Computed values

## La2RuIn (P4/mmm)
DFT (PBE) results
density: 7.59 g/cm³
energy above competing phases: 103 meV/atom
cohesive energy: 4.69 eV/atom
states at Fermi level: 0.80 per eV per atom

## BaGe2Cl6 (P-3)
r²SCAN+rVV10 results
density: 3.18 g/cm³
energy above competing phases: 68 meV/atom
cohesive energy: 3.61 eV/atom